- CrZnLa2O6 (space group R-3, rhombohedral), Sb substitutional on Zn (Sb_Zn), 1 of 4 replaced: DFT (PBEsol) net spin moment of the cell 11 μB, largest spin moment on one atom 2.220 μB
- CsCrI3 (space group Pbcn), Se substituting for I (site 1 of 2), 1 in 24: GAM net spin moment of the cell 30.91 μB, largest spin moment on one atom 3.819 μB